Computed values

| Crystal | Case | Theory | Remark | Result |
|---|---|---|---|---|
| Si(100)-(2×1), with one OH and one H on each dimer, and every OH on the same side of the row | recoil ejection of H from the surface, kick along the outward normal to the H atom, which has 1 H-O bond to the surface and is outermost, 1.18 nm² cell at 0 K, one trajectory after a recoil of 5.482 eV | r2SCAN molecular dynamics | - | local magnetic moment in the atomic spheres of the H at 1.75 fs 0.00 Bohr magnetons; local magnetic moment in the atomic spheres of the H at 4.09 fs 0.17 Bohr magnetons; local magnetic moment in the atomic spheres of the H at 8.78 fs 0.32 Bohr magnetons; local magnetic moment in the atomic spheres of the H at 16.12 fs 0.38 Bohr magnetons; local magnetic moment in the atomic spheres of the H at 24.48 fs 0.38 Bohr magnetons |
| atomic Rh bound to the oxygen-modified Rh(111) surface (7.9 O adatoms per nm²) | in-plane cell area 1.01 nm² | RPBE//rev-vdW-DF2 | the same calculation in rev-vdW-DF2 missed its lab check on clean surfaces; the layer rearranges into a higher form than its reference, and a lower one may exist; the search may have missed a lower arrangement of the layer | ΔE_form vs. Rh(s) 1.53 eV; ΔE_ads relative to the clean surface (positive = weaker adsorption) 0.16 eV |
| amorphous HfO2 with 6.7 OH per nm² | reaction O-H* + HfCp2Me2 → O-Hf(C5H5)2Me* + CH4 (HfCp2Me2 = bis(cyclopentadienyl)dimethylhafnium), 1.19 nm² cell | rev-vdW-DF2//r2SCAN+rVV10 | not checked against measurements; one patch of a glass that a learned potential made | E(adsorbed products) − E(separated reactants) -2.49 eV; overall energy change of reaction from isolated reactants to isolated products -2.22 eV; desorption energy E_des of the gas-phase product 0.26 eV |
| the gas-phase ion-pair formation e⁻ + RuCl2(OH) → RuCl(OH)⁺ + Cl⁻ + e⁻ | - | CCSD(T)//ωB97X-D3(BJ) | not checked against measurements; a ground state's spin is unsure | thermochemical onset at 0 K 8.29 eV |
| amorphous oxide with a metal composition of In:Ga:Zn = 2:3:1 | nearest metal to an H on metal at interstitial H (charge -1) | LAK ΔSCF on r2SCAN geometries | not checked against measurements; a learned potential made the glass; without the cell's charged background, about 0.2 eV higher per unit of positive charge; most sites include a lasting rearrangement of the glass; most sites probably have a lower form | mean shift in Ga 2p core-electron binding energy (ΔCEBE) across 4 sites where the atom is gallium, measured from that element's average in the defect-free film -0.28 eV; Ga 2p binding energy minus its mean value in the defect-free film (minimum over 4 Ga sites) -0.44 eV; E_b(Ga 2p, highest of 4 Ga sites) − E_b(Ga 2p, defect-free film mean) -0.11 eV |
| 4H-silicon carbide | chlorine substitutional on carbon adjacent to a hydrogen interstitial, 4H polytype, charge +1, C1 symmetry, local vibrational mode: the 2nd highest of 3, a bend or wag of H across its bond to Si | HSE06 at r2SCAN's lattice | - | harmonic vibrational frequency 1413 cm⁻¹ |
| bare Al0.5Ga0.5N(10-10) surface | reaction NH3(g) → NH2* + H* (dissociative adsorption; NH2 goes to the Ga atom and H to the N atom) at two bonded surface atoms (bare Ga and bare N), A = 1.27 nm² per surface cell | RPBE//r2SCAN+rVV10 | r2SCAN+rVV10 missed its lab check on barriers; one random arrangement of the alloy; the adsorbed state is at another site | energy barrier measured from the adsorbed state 1.13 eV |
| gaseous (COF)2 | name: oxalyl fluoride | B2GP-PLYP-D3(BJ)//ωB97X-D3(BJ) | not checked against measurements | EA_v 0.75 eV; vertical electron detachment energy of the anion 1.99 eV |
| interstitial H in a stack of amorphous HfO2 between TiN(111) electrodes with 5.2 extra O per nm² | 0.9 Å from the outermost electrode layer at interface 1, areal density 8.6×10¹³ cm⁻² | HSE | one site in one model; run without spin | number of electrons the electrode gains from the defect, from Bader analysis -0.28; Bader charge of the H atom -0.66 e |
| bilayer of α-In2Se3-type In2S3 (fourfold side down) in AbBcA CaAbC stacking | stacking listed bottom to top, anions in uppercase | rev-vdW-DF2 with spin-orbit coupling | not checked against measurements; rough, as the gap is nearly or fully closed; a layer's own planes slip at some shifts, so it may keep its form only by symmetry | VBM energy at 0.29 of the Γ→M path referenced to the vacuum level above -7.186 eV; layer-projected weight of the valence band maximum (VBM) on layer 1 from the bottom 0.00 %; layer-projected weight of the valence band maximum (VBM) on layer 2 from the bottom 100 %; energy of the conduction band bottom at the zone centre with the top-side vacuum level set to zero -7.184 eV; projected weight of the lowest-energy conduction band state on layer 1 from the bottom 91 %; projected weight of the lowest-energy conduction band state on layer 2 from the bottom 9 % |
| F interstitial located at the Sigma 5 (310)[001] symmetric tilt boundary in fluorite NiSi2 | solute coverage of one atom per 0.92 nm² | RPBE | not checked against measurements; the fracture surfaces are metastable; the cut leaves faces that lie above the crystal's plain ones | Rice-Wang change in cleavage work per impurity atom (negative when embrittling), impurity at its minimum-energy site on either cleaved surface -1.58 eV |
| clean cubic TaN(100) in a distorted geometry | surface Ta atom (bonded to 5 N, and to F of the adsorbate; 0.5 Å below the adsorbate-free surface's top heavy atom; one of 2 alike) beside reacted CF4 (split into CF2 (on Ta) and 2 × F (on Ta)), coverage = 0.65/nm2 | r2SCAN ΔSCF on r2SCAN+rVV10 geometries | its lab check passed, but had no case like this; the thin slab distorts; the surface is metastable, as it has a lower form; the slab is probably too thin, so it may be 0.4 eV off; its calibration, in a metal, may not carry over; other products may be lower | Ta 4f7/2 BE (vs. E_F, one-point calibration to experiment) 24.37 eV |
| amorphous Si3N4 with NH2 and NH surface densities of 4.3 and 4.3 nm⁻² | etch step (*N)2Si(OH)2 + H2O(g) → (*N)Si(OH)3 + *NH (H2O breaking the Si-N back bond; once the site has reacted with 1 H2O), reacting Si: initial d(Si-O) = 1.63, 1.66 Å, d(Si-N) = 1.75, 1.79 Å, 1.75 Å bond broken, 1.16 nm² supercell | rev-vdW-DF2//r2SCAN+rVV10 | not checked against measurements; one patch of a glass that a learned potential made; one site of one small amorphous model; the surface is metastable, as it has a lower form | binding energy of the reactant to the surface (negative if bound) -0.54 eV; ΔE_rxn (separated reactants → product, best site found) -1.15 eV |
| *SiBr2I2 → *SiBr2I + *I on t-MoSi2(112) (tetragonal phase, Si-terminated) | - | harmonic transition-state theory on r2SCAN+rVV10//rev-vdW-DF2 | the same calculation in rev-vdW-DF2 missed its lab check on barriers | 300 °C reverse rate constant per site at unit coverages, log10(k/s⁻¹) 1.4; log10 of the reactive sticking probability at 300 °C 0.0 |
| amorphous Al2O3 with 7.2 OH per nm² | reaction [C4H9O3P]H* + Hf(NMe2)4 → [C4H9O3P]Hf(NMe2)3* + HNMe2 (Hf(NMe2)4 = tetrakis(dimethylamido)hafnium) at a full inhibitor layer of butylphosphonic acid (bound by BuPO3H2 + OH* → PC4H10O3* + H2O; 5.4 per nm²), 1.11 nm² cell | HSE06-D3(BJ)//r2SCAN+rVV10 | not checked against measurements; a chelated product may be lower; a product has no bond to the surface, and might desorb; one patch of a glass that a learned potential made; other bonds change too; the reference layer relaxed to a lower form; the slab has a lower form | E(adsorbed products) − E(separated reactants) -0.84 eV; overall energy change of reaction from isolated reactants to isolated products -0.20 eV |
| WClBr2 + Cl⁻ channel of DEA to gaseous WCl2Br2 | - | B2GP-PLYP-D3(BJ)//ωB97X-D3(BJ) | not checked against measurements | thermochemical onset at 0 K 0.47 eV |